Calculated properties

(100)-oriented Ge slab with a 2×1 reconstruction and every dimer atom singly terminated by H, recoil ejection of H from the surface, highest-lying H (1 H-Ge bond to the surface) kicked 25° from the outward normal at a random open azimuth, 1.28 nm² in-plane cell, 0 K by PBEsol on r2SCAN geometries (remark: the same calculation in r2SCAN missed its lab check on differences between elements' cohesive energies) => single-point removal energy of neutral H with no geometry optimization 3.15 eV
(001) face of monoclinic HfO2, reconstructed while bare and then modified by replacing O with 2 F at 0.9 per nm², recoil ejection of Hf from the surface, Hf given momentum along the outward surface normal, 5 Hf-O and 1 Hf-F bonds to the rest of the surface, Δz = 1.20 Å below the highest atom, 1.06 nm² cell, 0 K by HSE06 on r2SCAN geometries (remark: not checked against measurements) => single-point removal energy of neutral Hf with no geometry optimization 24.74 eV
α-cristobalite SiO2(101) with 4.9 Si-CH3 per nm², recoil ejection of Si(CH3) from the surface, whole Si(CH3) group kicked along the outward surface normal, 3 Si–O bonds to the surface, group's Si atom 2.42 Å below the topmost atom, 1.63 nm² cell, 0 K by HSE06 on r2SCAN geometries (remark: not checked against measurements) => neutral Si(CH3) removal energy at frozen geometry 16.14 eV